- Rh3Pt intermetallic (I4/mmm), (100) surface, 9.5 Å thick film: HISS calculated band-gap energy 0.00 eV
- Cd3MgSTe3 (R3m), (11-20) surface, 11.2 Å thick film: PBEsol calculated band-gap energy 1.46 eV
- ZrSnSiGeO8 (I-4m2): HSE06 calculated band-gap energy 4.84 eV
- Ga5N2P2Sb (R3m), (11-20) surface, 3.6 Å thick film: HISS+SOC calculated band-gap energy 2.73 eV